Hg2PoSe (Cmmm) by HSE06 with spin-orbit coupling -> Eg (HSE06+SOC) 0.13 eV, E_inv (HSE06, negative for inverted bands) -0.34 eV, topologically nontrivial band gap calculated with HSE06 0.13 eV
fluorite-type plumbic oxide by HSE06 with spin-orbit coupling -> Eg (HSE06+SOC) 0.00 eV, E_inv (HSE06, negative for inverted bands) -0.15 eV
PbSb2Te4 (R-3m) by HSE06 with spin-orbit coupling -> Eg (HSE06+SOC) 0.18 eV, E_inv (HSE06, negative for inverted bands) -0.19 eV, topologically nontrivial band gap calculated with HSE06 0.18 eV
SrPo₃ (C2/m) by HSE06 with spin-orbit coupling -> Eg (HSE06+SOC) 0.00 eV, E_inv (HSE06, negative for inverted bands) -1.09 eV, topologically nontrivial band gap calculated with HSE06 0.00 eV
Ga₃InSb₄ (P4̄3m) by HSE06 with spin-orbit coupling -> Eg (HSE06+SOC) 0.27 eV, E_inv (HSE06, negative for inverted bands) 0.27 eV
BiScAlTe3 (P-3m1) by HSE06 with spin-orbit coupling -> Eg (HSE06+SOC) 0.22 eV, topologically nontrivial band gap calculated with HSE06 0.22 eV
PtSb2Te5 (R-3m) by HSE06 with spin-orbit coupling -> Eg (HSE06+SOC) 0.00 eV, E_inv (HSE06, negative for inverted bands) -0.20 eV, topologically nontrivial band gap calculated with HSE06 0.00 eV
PbSr₂ (P6₃/mmc) by HSE06 with spin-orbit coupling -> Eg (HSE06+SOC) 0.00 eV, E_inv (HSE06, negative for inverted bands) -1.41 eV, topologically nontrivial band gap calculated with HSE06 0.00 eV
GeSb₄Se₄ (P3̄m1) by HSE06 with spin-orbit coupling -> Eg (HSE06+SOC) 0.20 eV, E_inv (HSE06, negative for inverted bands) -0.75 eV
Tl2Pb2Te3 (R-3m) by HSE06 with spin-orbit coupling -> Eg (HSE06+SOC) 0.14 eV, E_inv (HSE06, negative for inverted bands) 0.14 eV, topologically nontrivial band gap calculated with HSE06 0.00 eV
HfTe₅ (hafnium pentatelluride) (Cmcm) by HSE06 with spin-orbit coupling -> Eg (HSE06+SOC) 0.03 eV, topologically nontrivial band gap calculated with HSE06 0.03 eV
BiNiMgLi (F4̄3m) by HSE06 with spin-orbit coupling -> Eg (HSE06+SOC) 0.00 eV, E_inv (HSE06, negative for inverted bands) -2.24 eV